Crystal; Space group; Case; Theory; Average DOS within approximately ±0.4 eV of the Fermi level [states/eV per atom]
Mo2ZnO4; Fd-3m, #227; +1.5% uniaxial deformation along [110]; WC; 0.511